HISS gives an isolated sheet of InGaSeTe (space group P3m1, #156) (1L) a calculated E$_{g}$ of 1.47 eV.